Computed values

r²SCAN gives TiSi₂C₃ (space group P3m1) (remark: doubtful) an effective mass of electrons of 0.79 m_e.
GGA-PBEsol predicts that AgCuCdSnS4 (space group I-4) has a heat of formation of -0.39 eV/atom.
PET-OMat-S+D3(BJ) (machine-learned potential) predicts that SnBe₂GeP₄ (space group I4̄) (ε_biax = -1.5% in the (001) plane) (remark: without LO-TO splitting) has a highest phonon wavenumber at q = 0 (without LO–TO splitting) of 647 cm-1.
PET-OMAD-S (machine-learned potential) predicts that VTaB₄ (space group P6/mmm) has a heat of formation of -0.75 eV/atom.